[r²SCAN+rVV10] KC3O4N3 [C2/m]: rigidity modulus = 12 GPa, modulus of elasticity in tension = 32 GPa